Within DFT-HSE06, a pair made of substitutional hafnium on the aluminum site and substitutional yttrium on the aluminum site in alpha-Al$_{2}$O$_{3}$ [No. 167] (in its lowest form at each charge) (remark: not checked against measurements) is found to have a ΔE^f (q = +1, E$_{F}$ = E$_{v}$, hydrostatic, ΔV/V$_{0}$ = -1.5%) of 561 meV, a ΔE^f (q = +1, E$_{F}$ = E$_{v}$, hydrostatic, ΔV/V$_{0}$ = +1.5%) of -546 meV, a formation enthalpy change of the defect in charge state +1 with -2% equibiaxial strain in the (001) plane, Fermi energy at the valence-band edge of 1554 meV, a formation enthalpy change of the defect in charge state +1 with +2% equibiaxial strain in the (001) plane, Fermi energy at the valence-band edge of -1237 meV, an E$_{form}$(ε = -1%) − E$_{form}$(ε = 0), uniaxial σ ∥ [100], q = +1, E$_{F}$ = E$_{V}$, lowest-energy orientation of 265 meV and an E$_{form}$(ε = +1%) − E$_{form}$(ε = 0), uniaxial σ ∥ [100], q = +1, E$_{F}$ = E$_{V}$, lowest-energy orientation of -224 meV.

Within DFT-HSE06, a pair made of substitutional barium on the hafnium site and substitutional fluorine on the oxygen site in monoclinic HfO$_{2}$ [No. 14] (in its lowest form at each charge) (remark: not checked against measurements) is found to have a ΔE^f (q = -1, E$_{F}$ = E$_{v}$, hydrostatic, ΔV/V$_{0}$ = -1.5%) of 346 meV, a ΔE^f (q = -1, E$_{F}$ = E$_{v}$, hydrostatic, ΔV/V$_{0}$ = +1.5%) of -377 meV, a formation enthalpy change of the defect in charge state -1 with +2% equibiaxial strain in the (001) plane, Fermi energy at the valence-band edge of -728 meV, a change in defect formation energy at -1% strain under uniaxial stress along [100], charge state -1, Fermi level at the VBM of 150 meV and a change in defect formation energy at +1% strain under uniaxial stress along [100], charge state -1, Fermi level at the VBM of -167 meV.

Within DFT-HSE06, Al on Mg's site next to N on O's site in MgO [Fm-3m] (in its lowest form at each charge) (remark: not checked against measurements) is found to have a hydrostatic strain-induced shift in formation energy for charge state q = 0 at ΔV/V = -1.5% of -16 meV, a hydrostatic strain-induced shift in formation energy for charge state q = 0 at ΔV/V = +1.5% of 16 meV, a ΔE$_{f}$ at -2% biaxial strain in the (001) plane, lowest-energy defect orientation, q = 0 of -46 meV, a ΔE$_{f}$ at +2% biaxial strain in the (001) plane, lowest-energy defect orientation, q = 0 of 8 meV, an E$_{form}$(ε = -1%) − E$_{form}$(ε = 0), uniaxial σ ∥ [110], q = 0, lowest-energy orientation of -9 meV and an E$_{form}$(ε = +1%) − E$_{form}$(ε = 0), uniaxial σ ∥ [110], q = 0, lowest-energy orientation of 4 meV.

Within DFT-HSE06, C on B's site next to O on N's site in BN [F-43m] (in its lowest form at each charge) (remark: not checked against measurements) is found to have a ΔE^f (q = +1, E$_{F}$ = E$_{v}$, hydrostatic, ΔV/V$_{0}$ = -1.5%) of 45 meV, a ΔE^f (q = +1, E$_{F}$ = E$_{v}$, hydrostatic, ΔV/V$_{0}$ = +1.5%) of -46 meV, a ΔE$_{f}$ at -2% biaxial strain in the (001) plane, lowest-energy defect orientation, q = +1, E$_{F}$ = E$_{VBM}$ of 185 meV, a ΔE$_{f}$ at +2% biaxial strain in the (001) plane, lowest-energy defect orientation, q = +1, E$_{F}$ = E$_{VBM}$ of 74 meV, an E$_{form}$(ε = -1%) − E$_{form}$(ε = 0), uniaxial σ ∥ [110], q = +1, E$_{F}$ = E$_{V}$, lowest-energy orientation of -3 meV and an E$_{form}$(ε = +1%) − E$_{form}$(ε = 0), uniaxial σ ∥ [110], q = +1, E$_{F}$ = E$_{V}$, lowest-energy orientation of -58 meV.

A pair made of antimony on a lattice site and tellurium on a lattice site in diamond cubic Si [No. 227] (in its lowest form at each charge) was studied in DFT-HSE06 (remark: the pair may not be bound), where its ΔE^f (q = +2, E$_{F}$ = E$_{v}$, hydrostatic, ΔV/V$_{0}$ = -1.5%) equals 234 meV, its ΔE^f (q = +2, E$_{F}$ = E$_{v}$, hydrostatic, ΔV/V$_{0}$ = +1.5%) equals -229 meV, its ΔE$_{f}$ at -2% biaxial strain in the (001) plane, lowest-energy defect orientation, q = +2, E$_{F}$ = E$_{VBM}$ equals 559 meV, its ΔE$_{f}$ at +2% biaxial strain in the (001) plane, lowest-energy defect orientation, q = +2, E$_{F}$ = E$_{VBM}$ equals -72 meV, its E$_{form}$(ε = -1%) − E$_{form}$(ε = 0), uniaxial σ ∥ [110], q = +2, E$_{F}$ = E$_{V}$, lowest-energy orientation equals 221 meV and its E$_{form}$(ε = +1%) − E$_{form}$(ε = 0), uniaxial σ ∥ [110], q = +2, E$_{F}$ = E$_{V}$, lowest-energy orientation equals -34 meV.

Within DFT-HSE06, a pair made of substitutional carbon on the nitrogen site and substitutional carbon on the nitrogen site in sinoite (Si$_{2}$N$_{2}$O) (in its lowest form at each charge) (remark: not checked against measurements) is found to have a ΔE^f (q = +2, E$_{F}$ = E$_{v}$, hydrostatic, ΔV/V$_{0}$ = -1.5%) of 43 meV, a ΔE^f (q = +2, E$_{F}$ = E$_{v}$, hydrostatic, ΔV/V$_{0}$ = +1.5%) of -74 meV, a formation enthalpy change of the defect in charge state +2 with -2% equibiaxial strain in the (001) plane, Fermi energy at the valence-band edge of -352 meV, a formation enthalpy change of the defect in charge state +2 with +2% equibiaxial strain in the (001) plane, Fermi energy at the valence-band edge of 68 meV, a change in defect formation energy at -1% strain under uniaxial stress along [100], charge state +2, Fermi level at the VBM of 27 meV and a change in defect formation energy at +1% strain under uniaxial stress along [100], charge state +2, Fermi level at the VBM of -32 meV.

Within DFT-HSE06, substitutional cobalt on the aluminum site in rhombohedral LaAlO$_{3}$ [No. 167] (in its lowest form at each charge) (remark: rough, as the host's stress is far from linear; the supercell may bias an open shell's anisotropy; a doubtful electronic state; not checked against measurements) is found to have a ΔE^f (q = +1, E$_{F}$ = E$_{v}$, hydrostatic, ΔV/V$_{0}$ = -1.5%) of -20 meV, a ΔE^f (q = +1, E$_{F}$ = E$_{v}$, hydrostatic, ΔV/V$_{0}$ = +1.5%) of 1 meV, a formation enthalpy change of the defect in charge state +1 with +2% equibiaxial strain in the (001) plane, Fermi energy at the valence-band edge of 68 meV, a change in defect formation energy at -1% strain under uniaxial stress along [100], charge state +1, Fermi level at the VBM of 67 meV and a change in defect formation energy at +1% strain under uniaxial stress along [100], charge state +1, Fermi level at the VBM of 24 meV.

Within DFT-HSE06, rhenium on a lattice site in diamond-cubic Ge [No. 227] (in its lowest form at each charge) is found to have a ΔE^f (q = -1, E$_{F}$ = E$_{v}$, hydrostatic, ΔV/V$_{0}$ = -1.5%) of -2 meV, a ΔE^f (q = -1, E$_{F}$ = E$_{v}$, hydrostatic, ΔV/V$_{0}$ = +1.5%) of 3 meV, a ΔE$_{f}$ at -2% biaxial strain in the (001) plane, lowest-energy defect orientation, q = -1, E$_{F}$ = E$_{VBM}$ of -117 meV, a ΔE$_{f}$ at +2% biaxial strain in the (001) plane, lowest-energy defect orientation, q = -1, E$_{F}$ = E$_{VBM}$ of -180 meV, an E$_{form}$(ε = -1%) − E$_{form}$(ε = 0), uniaxial σ ∥ [110], q = -1, E$_{F}$ = E$_{V}$, lowest-energy orientation of -71 meV and an E$_{form}$(ε = +1%) − E$_{form}$(ε = 0), uniaxial σ ∥ [110], q = -1, E$_{F}$ = E$_{V}$, lowest-energy orientation of -44 meV.

Within DFT-HSE06, a pair made of substitutional arsenic on the nitrogen site and substitutional zinc on the gallium site in α-GaN (in its lowest form at each charge) (remark: not checked against measurements) is found to have a hydrostatic strain-induced shift in formation energy for charge state q = 0 at ΔV/V = -1.5% of 324 meV, a hydrostatic strain-induced shift in formation energy for charge state q = 0 at ΔV/V = +1.5% of -317 meV, a ΔE$_{form}$ (-2% biaxial strain, (001) plane, q = 0) of 555 meV, a ΔE$_{form}$ (+2% biaxial strain, (001) plane, q = 0) of -582 meV, an E$_{form}$(ε = -1%) − E$_{form}$(ε = 0), uniaxial σ ∥ [100], q = 0, lowest-energy orientation of 69 meV and an E$_{form}$(ε = +1%) − E$_{form}$(ε = 0), uniaxial σ ∥ [100], q = 0, lowest-energy orientation of -138 meV.

Within DFT-HSE06, a pair made of substitutional gallium on the zinc site and a vacant zinc site in B4 ZnO (in its lowest form at each charge) (remark: not checked against measurements) is found to have a ΔE^f (q = +1, E$_{F}$ = E$_{v}$, hydrostatic, ΔV/V$_{0}$ = -1.5%) of 58 meV, a ΔE^f (q = +1, E$_{F}$ = E$_{v}$, hydrostatic, ΔV/V$_{0}$ = +1.5%) of -75 meV, a formation enthalpy change of the defect in charge state +1 with -2% equibiaxial strain in the (001) plane, Fermi energy at the valence-band edge of 35 meV, a formation enthalpy change of the defect in charge state +1 with +2% equibiaxial strain in the (001) plane, Fermi energy at the valence-band edge of -121 meV, an E$_{form}$(ε = -1%) − E$_{form}$(ε = 0), uniaxial σ ∥ [100], q = +1, E$_{F}$ = E$_{V}$, lowest-energy orientation of 22 meV and an E$_{form}$(ε = +1%) − E$_{form}$(ε = 0), uniaxial σ ∥ [100], q = +1, E$_{F}$ = E$_{V}$, lowest-energy orientation of -4 meV.

Within DFT-HSE06, C on O's site next to Ge on Ga's site in beta-Ga2O3 [C2/m] (in its lowest form at each charge) (remark: not checked against measurements) is found to have a ΔE^f (q = -1, E$_{F}$ = E$_{v}$, hydrostatic, ΔV/V$_{0}$ = -1.5%) of 135 meV, a ΔE^f (q = -1, E$_{F}$ = E$_{v}$, hydrostatic, ΔV/V$_{0}$ = +1.5%) of -135 meV, a formation enthalpy change of the defect in charge state -1 with -2% equibiaxial strain in the (001) plane, Fermi energy at the valence-band edge of 290 meV, a formation enthalpy change of the defect in charge state -1 with +2% equibiaxial strain in the (001) plane, Fermi energy at the valence-band edge of -385 meV, a change in defect formation energy at -1% strain under uniaxial stress along [100], charge state -1, Fermi level at the VBM of 64 meV and a change in defect formation energy at +1% strain under uniaxial stress along [100], charge state -1, Fermi level at the VBM of -66 meV.

Substitutional nickel on the hafnium site in tetragonal HfSiO$_{4}$ [No. 141] (in its lowest form at each charge) was studied in DFT-HSE06 (remark: the supercell may bias an open shell's anisotropy; not checked against measurements), where its ΔE^f (q = -2, E$_{F}$ = E$_{v}$, hydrostatic, ΔV/V$_{0}$ = -1.5%) equals 50 meV, its ΔE^f (q = -2, E$_{F}$ = E$_{v}$, hydrostatic, ΔV/V$_{0}$ = +1.5%) equals -72 meV, its formation enthalpy change of the defect in charge state -2 with -2% equibiaxial strain in the (001) plane, Fermi energy at the valence-band edge equals -122 meV, its formation enthalpy change of the defect in charge state -2 with +2% equibiaxial strain in the (001) plane, Fermi energy at the valence-band edge equals -47 meV, its E$_{form}$(ε = -1%) − E$_{form}$(ε = 0), uniaxial σ ∥ [100], q = -2, E$_{F}$ = E$_{V}$, lowest-energy orientation equals -22 meV and its E$_{form}$(ε = +1%) − E$_{form}$(ε = 0), uniaxial σ ∥ [100], q = -2, E$_{F}$ = E$_{V}$, lowest-energy orientation equals -7 meV.